First-principles data

[PBEsol] Al7La3Mg2 (R-3m), zinc replacing aluminum (Zn_Al) (7-fold site), 1 in 28: substitution energy E_sub = 0.04 eV
[PET-OMAD-S (machine-learned potential)] La2PtAl6Si4 (R-3m), Ga substituting for Si (site 1 of 2), 1 in 16: substitution energy E_sub = 0.13 eV
[r2SCAN] Pb2ZnCdCs4 (C2/m), mercury replacing zinc (Hg_Zn), 1 in 4: substitution energy E_sub = -0.40 eV
[HSE06] Pd2Ge (P31m), bismuth replacing palladium (Bi_Pd) (11-fold site), 1 in 18: substitution energy E_sub = 2.31 eV
[vdW-DF3-opt1] MgCd5Te6 (P-4m2), Se substituting for Te (site 1 of 3), 1 in 12: substitution energy E_sub = -0.30 eV
[MACE-MPA-0 (machine-learned potential)] InAu2Ni2 (C2/c), mercury replacing gold (Hg_Au) (next to 2 Au, 2 In and 6 Ni), 1 in 12: substitution energy E_sub = 0.29 eV
[PBEsol] β-MoSi2, hafnium replacing molybdenum (Hf_Mo), 1 in 9: substitution energy E_sub = 0.25 eV
[HSE06] WAs2 (C2/m), tellurium replacing tungsten (Te_W), 1 in 12 (remark: doubtful: it includes the strain energy of another functional's geometry): substitution energy E_sub = 3.70 eV
[r²SCAN+D3(BJ)] GeS2 (P4_2/nmc), chromium replacing germanium (Cr_Ge), 1 in 8: substitution energy E_sub = -0.06 eV
[HSE06] Nb3Si2 (P4/mbm), Zr substituting for Nb (6-fold site), 1 in 18: substitution energy E_sub = -0.47 eV
[PET-OMAD-S (machine-learned potential)] Ni5Co3Ge8 (Pm), indium replacing germanium (In_Ge) (site 2 of 8), 1 in 16: substitution energy E_sub = 1.12 eV
[r2SCAN] Al8Cu3Ru (Pm-3m), zinc replacing copper (Zn_Cu), 1 in 6: substitution energy E_sub = 0.42 eV
[r²SCAN+D3(BJ)-ATM] D022 Pt3V (I4/mmm), scandium replacing platinum (Sc_Pt) (site 2 of 2), 1 in 27: substitution energy E_sub = -1.67 eV
[HSE06] Zr2S (P-3m1), selenium replacing sulfur (Se_S), 1 in 9: substitution energy E_sub = 0.96 eV
[PET-OMAD-S (machine-learned potential)] ZrHf5C4N2 (P3m1), phosphorus replacing carbon (P_C) (site 1 of 4), 1 in 16: substitution energy E_sub = 1.47 eV
[r2SCAN] Zn2SnSiN4 (Pmn21), Ge substituting for Si, 1 in 4: substitution energy E_sub = 2.50 eV
[BEEF-vdW] AgTi2 (I4/mmm), aluminum replacing titanium (Al_Ti), 1 in 18 (remark: doubtful: it includes the strain energy of another functional's geometry): substitution energy E_sub = -0.52 eV
[PBEsol] Ca2RuAg3O6 (C2/m), Cd substituting for Ag (3-fold site), 1 in 9 (remark: not the ground state): substitution energy E_sub = -1.06 eV
[r²SCAN+SOC] CaC6 (P63/mmc), Zr substituting for Ca, 1 in 8 (remark: doubtful): substitution energy E_sub = 1.25 eV
[N12] AlIn5Sb6 (P3m1), arsenic replacing antimony (As_Sb) (site 4 of 6), 1 in 18 (remark: doubtful: it includes the strain energy of another functional's geometry): substitution energy E_sub = -0.02 eV
[r²SCAN+SOC] Ni3Si (Pm-3m), Ir substituting for Si, 1 in 8: substitution energy E_sub = 2.74 eV
[PBEsol] skutterudite IrAs3, lead replacing arsenic (Pb_As), 1 in 24: substitution energy E_sub = 1.82 eV
[r²SCAN+D3(BJ)-ATM+SOC] Ga2In6As5Sb3 (Pm), tellurium replacing arsenic (Te_As) (site 3 of 5), 1 in 10: substitution energy E_sub = 0.40 eV
[r²SCAN+D3(BJ)] As5Te7I (P1), silicon replacing arsenic (Si_As) (site 1 of 5), 1 in 10: substitution energy E_sub = 0.57 eV
[MACE-MPA-0 (machine-learned potential)] B11 AuTi (P4/nmm), iron replacing titanium (Fe_Ti), 1 in 16: substitution energy E_sub = 1.39 eV
[MACE-MPA-0 (machine-learned potential)] Heusler AlCo2Ti (Fm-3m), mercury replacing aluminum (Hg_Al), 1 in 8: substitution energy E_sub = 2.69 eV
[r2SCAN] Sc2Te3 (P-1), arsenic replacing tellurium (As_Te) (4-fold site), 1 in 18: substitution energy E_sub = 1.26 eV
[vdW-DF-cx] Cd3PCl3 (Pm), zinc replacing cadmium (Zn_Cd) (site 2 of 3), 1 in 12 (remark: doubtful: it includes the strain energy of another functional's geometry): substitution energy E_sub = -0.20 eV
[r2SCAN] Y2S2Se (Immm), P substituting for S, 1 in 14: substitution energy E_sub = 3.40 eV
[MS-B86bl] WC-type MoN (P-6m2), Mg substituting for Mo, 1 in 27 (remark: doubtful: it includes the strain energy of another functional's geometry): substitution energy E_sub = -1.80 eV
[r2SCAN] Zn7NiCa2 (C222), silver replacing zinc (Ag_Zn) (site 2 of 5), 1 in 21 (remark: doubtful): substitution energy E_sub = 0.25 eV
[r²SCAN+rVV10] Cu2Yb (P6_3/mmc), manganese replacing copper (Mn_Cu) (site 1 of 2), 1 in 24: substitution energy E_sub = 0.45 eV